First-principles data

Calculations on the reaction Si-OH + NH3 → Si-NH2 + H2O of one molecule with one Si-OH bond in amorphous SiO2 with one OH group to six Si (modelled as Si36O75H6) (at one 1.61 Å bond picked for a low transition state, with the attacked Si bonded to 4 O, and the leaving O to 1 H and 1 Si at an angle of 131° to the bond) with r²SCAN+rVV10 (remark: the glass is a bond-switching model; other bonds change too; the highest of 2 saddles) yield a ZPE(TS) − ZPE(free gas) − ZPE(empty glass) of 0.05 eV. Calculations on V_O–F complex near the a-Al$_2$O$_3$/a-InGaZn$_4$O$_7$ interface (0.4 Å deep in a-Al$_2$O$_3$, measured from interface 2) with DFT-HSE06 (remark: one site in one model) yield a spin-only total magnetic moment of the supercell, charge state +1 of 0.00 μ_B, a distance from the F atom to its nearest bonded neighbor, Al, in the +1 charge state of 1.743 angstrom and an IAO charge of the F atom, charge state +1 of -0.53 e. With r²SCAN-D4/SMD//B3LYP-D4, we obtain for W–O scission in WO$_3$ by NH$_2$OH(aq) (attacking atom: O, cluster model: WO$_2$(OH)-OWO$_2$OH) (3 additional explicit waters, etchant concentration 1 mol L⁻¹, via initial coordination of the entering ligand to the metal, not the lowest route located) (remark: this method missed its lab check; the metal has fewer neighbors than in many solids, so may react far more easily than its film; the metal may hold too few waters; ωB97M-V's barriers on metals are below measured ones; forms with a further bridge, which can be much lower, were left out) a Gibbs free energy barrier at 25 °C (largest rise from the reactants or any preceding minimum) of 66.3 kJ mol⁻¹. Calculations on a single Ru adatom on W(110) with Al in a quarter of its top layer with RPBE (remark: not checked against measurements; the added element's arrangement is assumed) yield a hopping barrier along the easiest diffusion direction of 1.130 eV.